Q: What does DFT-r2SCAN give for the (10-10) Cd3SSeTe surface (P6_3mc) (d_slab = 11.3 Å)?
A: The surface formation energy is 0.3 J/m^2.